DFT results

We ran HSE06 with spin–orbit coupling on chalcopyrite cadmium tin diarsenide and found that its effective mass of electrons is 0.03 m_0. Experiment gives CdSnAs2 (I-42d) an electron mass of 0.02 m_e (chalcopyrite, magnetic susceptibility).

When ZrICl2 in Cmcm is calculated with r2SCAN+rVV10, the effective mass of electrons is 1.60 m_0.

We ran r²SCAN on Cs2RbHgF5 in Immm and found that its effective mass of electrons is 0.69 m_0.

When C16H24Br4N2Zn in P1 is calculated with r2SCAN+rVV10, the effective mass of electrons is 9.90 m_0.

When Rb2AgTaS4 in Fddd is calculated with r2SCAN+rVV10, the effective mass of electrons is 2.70 m_0.

When CsAgNiF5 in Imma is calculated with r2SCAN+U, the effective mass of electrons is 1.10 m_0.

We ran r2SCAN+rVV10 on LiHI in Immm and found that its effective mass of electrons is 0.62 m_0.

We ran r2SCAN+rVV10 on NpGe2F8 in C2/m and found that its effective mass of electrons is 30.00 m_0.

We ran r2SCAN+U on MgMo2O2(PO4)2 in P1 and found that its effective mass of electrons is 1.20 m_0.

We ran r²SCAN on gadolinium oxide fluoride in P4/nmm and found that its effective mass of electrons is 5.60 m_0.

When KInP2S7 in C2 is calculated with r2SCAN+rVV10, the effective mass of electrons is 2.00 m_0.

We ran r2SCAN+rVV10 on Ag3NbBr2Cl6 in C2/m and found that its effective mass of electrons is 2.30 m_0.

We ran r²SCAN on LiLa2VO6 in P-1 and found that its effective mass of electrons is 16.00 m_0.

When BeIn2S4 in I-42m is calculated with r²SCAN, the effective mass of electrons is 0.24 m_0.

We ran r2SCAN+U on KVCl2F in P4/mmm and found that its effective mass of electrons is 1.60 m_0.

When Cm2H4Se in R-3m is calculated with r²SCAN, the effective mass of electrons is 1.80 m_0.